Simulation summary

diamond cubic Si (Fd$\bar{3}$m), V$_{Si}$–Se$_{Si}$ complex, charge 0, spin 1, about C3v symmetry, nucleus: Si with 3 Si at 2.35 to 2.37 Å, with the most spin, mean of 3 alike by HSE06 (remark: the ground state is unsure; the isotropic part lacks core polarization) -> smallest-magnitude principal value of the ²⁹Si hyperfine tensor -217 MHz, ²⁹Si principal hyperfine coupling constant (intermediate in magnitude) -218 MHz, ²⁹Si HF tensor principal value A$_{ii}$ (largest in magnitude) -273 MHz